Computed values

* Ga1 In3 P1 Sb3 [R3m], under 2 GPa: r2SCAN (remark: without LO-TO splitting) maximum zone-center phonon frequency (no LO-TO splitting) 314 cm⁻¹
* As1 Co1 Zr1 [F-43m], ε_biax = -1.2% in the (001) plane: HSE06 (remark: without LO-TO splitting) maximum zone-center phonon frequency (no LO-TO splitting) 268 cm⁻¹